Simulation summary

With harmonic transition-state theory on RPBE//rev-vdW-DF2, we obtain for HCl(ads) → Cl(ads) + H(ads) on Mo(110) with 8.0 Cl atoms per nm² preadsorbed (supercell area of 1.12 nm²) (remark: the layer rearranges into a higher form than its reference, and a lower one may exist; the saddle is mainly another motion than the bond's breaking) a log10 of the forward rate constant in s⁻¹ (200 °C) of 3.2, a log10 of the forward rate constant in s⁻¹ (300 °C) of 4.6, a log10 of the forward rate constant in s⁻¹ (400 °C) of 5.7 and a log10 of the backward rate constant in s⁻¹ (300 °C, per site at unit coverages) of 0.8.

Calculations on the reaction RuCp(CO)* → Ru(Cp)* + CO* on Ru(10-15) with harmonic transition-state theory on rev-vdW-DF2 (remark: this method missed its lab check on barriers) yield a log10 of the forward rate constant in s⁻¹ (200 °C) of 10.2, a log10 of the forward rate constant in s⁻¹ (300 °C) of 10.8, a log10 of the forward rate constant in s⁻¹ (400 °C) of 11.1 and a log10 of the backward rate constant in s⁻¹ (300 °C, per site at unit coverages) of 9.5.

With harmonic transition-state theory on RPBE//rev-vdW-DF2, we obtain for the reaction CH2CHCH2* + O* → CH2CHCH* + OH* on the Ir(111) surface (remark: a lower path, on which other bonds change too, may exist) a log10 of the forward rate constant in s⁻¹ (200 °C, per site at unit coverages) of -1.0, a log10 of the forward rate constant in s⁻¹ (300 °C, per site at unit coverages) of 1.3, a log10 of the forward rate constant in s⁻¹ (400 °C, per site at unit coverages) of 3.0 and a log10 of the backward rate constant in s⁻¹ (300 °C, per site at unit coverages) of 3.2.

With harmonic transition-state theory on RPBE//rev-vdW-DF2, we obtain for the reaction SiHBr* → SiBr* + H* on Si-terminated tetragonal MoSi2(112) (remark: the barrier may be too low, as DFT didn't follow the whole path) a log10 of the forward rate constant in s⁻¹ (200 °C) of 6.8, a log10 of the forward rate constant in s⁻¹ (300 °C) of 7.9 and a log10 of the forward rate constant in s⁻¹ (400 °C) of 8.6.

With harmonic transition-state theory on rev-vdW-DF2, we obtain for the dissociation step CO(a) → C(a) + O(a) on Rh(111) with a pre-existing adlayer of 4.0 C atoms per nm² (supercell area of 1.01 nm²) (remark: this method missed its lab check on clean surfaces' barriers; the layer rearranges into a higher form than its reference, and a lower one may exist) a log10 of the forward rate constant in s⁻¹ (200 °C) of -22.6, a log10 of the forward rate constant in s⁻¹ (300 °C) of -16.6, a log10 of the forward rate constant in s⁻¹ (400 °C) of -12.3, a log10 of the backward rate constant in s⁻¹ (300 °C, per site at unit coverages) of -0.9 and a log10 of the reaction probability per collision from the gas (300 °C, if the layer doesn't block it) of -16.5.

With harmonic transition-state theory on RPBE//rev-vdW-DF2, we obtain for the dissociation of adsorbed Ti(NH3)I2 into adsorbed Ti(NH2)I2 and H on the N/Ti-terminated TiN(100) surface a log10 of the forward rate constant in s⁻¹ (200 °C) of 5.0, a log10 of the forward rate constant in s⁻¹ (300 °C) of 6.2, a log10 of the forward rate constant in s⁻¹ (400 °C) of 7.0 and a log10 of the backward rate constant in s⁻¹ (300 °C, per site at unit coverages) of 2.9.